F diffusion along the Σ9 (114)[1-10] symmetric tilt grain boundary in fcc Ir; DFT (PBEsol) (remark: the same calculation in r2SCAN missed its lab check); vacancy-mediated migration barrier of substitutional F on Ir sites along [1-10], as an F–vacancy pair: 1.58 eV; vacancy-mediated migration barrier of substitutional F on Ir sites along [22-1], as an F–vacancy pair: 3.22 eV; E_m(F_i) along [1-10]: 0.27 eV; E_m(F_i) along [22-1]: 2.96 eV
near-interface O vacancy in GeO2/Ge(111), 1.4 Å into the amorphous GeO2 from interface 1, at a site bonded to 2 Ge; r2SCAN meta-GGA (remark: one site in one model; one charge is only metastable; the same calculation in HSE06 missed its lab check); (+2/0) charge transition level above the Ge VBM: -1.05 eV
wurtzite GaN in P63mc, As on N's site next to Cd on Ga's site, charge 0, spin 1/2, about Cs symmetry, nucleus: N with 3 Ga at 1.90 to 1.92 Å and 1 Cd at 2.12 Å, 3.47 Å from the atom with the most spin, mean of 3 alike; HSE06 hybrid DFT; local p-channel spin population (PAW-sphere projection): 0.049 electrons
β-Ga2O3 in C2/m, In on Ga's site next to Zn on Ga's site, charge 0, spin 1/2, on the Ga site with 4 O at a mean 1.84 Å and the Ga site with 6 O at a mean 2.00 Å, about Cs symmetry, nucleus: Ga with 6 O at 1.88 to 2.10 Å, 4.35 Å from the atom with the most spin, mean of 2 alike; r2SCAN on HSE06 geometries (remark: the isotropic part lacks core polarization; in a test radical the isotropic part was over 25% off the all-electron value); isotropic hf interaction constant a of ⁶⁹Ga: -7.22 MHz; ⁶⁹Ga anisotropic hyperfine parameter b (A∥ = a + 2b): 0.69 MHz
interstitial H near the interface of SiO2 on relaxed Si0.75Ge0.25(001), 8.6 Å into the Si0.75Ge0.25 from interface 1, bonded to 2 Si at charge +1, bonded to 1 Si at charge -1; HSE06 hybrid DFT (remark: one site in one model; its depth differs with its charge); total spin magnetization in charge state -1: 0.00 μ_B; distance from the H atom to its nearest bonded neighbor, Si, in the -1 charge state: 1.666 angstrom; IAO partial charge on H (charge state -1): -0.22 e
amorphous indium zinc oxide with an atomic In:Zn ratio of 1:5, In atom (bonded to 6 O; 3.76 Å from the defect) at an O vacancy holding one H (charge +1; as H on metal; the missing O was bonded to 1 In and 3 Zn; nearest metals Zn at 2.1 Å, Zn at 2.2 Å, Zn at 2.4 Å, In at 2.4 Å and Zn at 3.1 Å); r2SCAN meta-GGA (remark: such values missed their lab check, which had only other elements; a learned potential made the glass); QCC C_Q for In-115: -236 MHz; η (EFG): 0.29
gas-phase InF3···Ga(CH3)3 adduct formed prior to ligand exchange to In(CH3)F2 and Ga(CH3)2F, singlet; PW6B95-D3(BJ)//ωB97X-D3(BJ) (remark: not checked against measurements); ΔH_298 with respect to the isolated reactants: -62.5 kJ mol⁻¹
amorphous indium gallium oxide with an atomic In:Ga ratio of 2:1, O atom (bonded to 3 In at 2.03 to 2.11 Å) (the higher in coupling of 2 such), defect-free, quenched sample 7; r2SCAN with semicore states (remark: such values missed their lab check; a learned potential made the glass); ¹⁷O quadrupolar coupling constant C_Q: 5.55 MHz
VN(001)/P4mm-PbZr0.5Ti0.5O3(001)/VN(001) capacitor under short-circuit boundary conditions, 17 cation planes thick, ending in (Zr,Ti)O2, ordered alloy, rock-salt VN strained to fit the film, abrupt single-domain model; LDA on r2SCAN+rVV10 geometries (remark: the same calculation in HSE06 missed its lab check; sensitive to spin; carriers spilled into the film in r2SCAN+rVV10, so barriers and fields reflect a pinned band edge, not the interface); Φ_n (P pointing away from the interface): 0.35 eV; electron barrier height for polarization directed toward the interface: -0.29 eV; hole barrier height for polarization directed away from the interface: 2.00 eV; φ_Bp at the interface where P points from the film into the electrode: 2.63 eV
polar orthorhombic (Pca21) Hf0.5Zr0.5O2 with Sc on 6.25% of the cation sites and P on 6.25% of the cation sites, stress-free, one quasi-random Hf14Zr14Sc2P2O64 cell, single domain, axis 1 the long one and 3 along the polarization as counted from fluorite; DFT (PBEsol) (remark: not checked against measurements; linear only in small strains; functionals disagree widely); effective piezoelectric coefficient d33,f of a clamped film along c: -1.18 pm/V
ZnTe (F-43m) with 6.25% of the Zn atoms replaced by Al (1.1×10²¹ cm⁻³), periodic array of neutral dopants, at the undoped r2SCAN+rVV10 lattice, no spin-orbit coupling; HSE06 on r2SCAN geometries (remark: this method missed its lab check); Moss–Burstein shift from rigid-band filling of the pure host to the same electron concentration: 0.815 eV; m*_opt (undoped host, rigid bands, same electron concentration): 0.276 m0; bare plasma energy for the same number of electrons in the rigid bands of the undoped host: 2.35 eV
β-phase Si3N4(0001) at coverages of 6.0 NH2 nm⁻² and 6.0 NH nm⁻², reaction N-GaEt2* + NH3 + NH3 → N-GaEt(NH2)* + C2H6 + NH3 (co-reactant's ligand exchange; following N-H* + GaEt3 → N-GaEt2* + C2H6; the grafted Ga is bonded to one N and one NH2 of the surface), 1.50 nm² cell; r2SCAN+rVV10; lower bound on the imaginary barrier frequency ω‡: 1133 cm⁻¹